Calculated properties

[r²SCAN] wurtzite GaN (space group P63mc), interstitial N next to interstitial N, charge 0, C1 symmetry, local vibrational mode: the 4th highest of 7 found about its light atoms, in a phonon gap: squared amplitude of the normalized mass-weighted eigenvector on a N atom close to the defect = 0.49, proportion of the vibrational mode's kinetic energy carried by the other atom of the defect's N pair = 0.20, proportion of the vibrational mode's kinetic energy carried by one atom of the defect's nitrogen pair = 0.12, fraction of the mode's kinetic energy on a Ga atom 1.95 Å from the defect's N atom = 0.03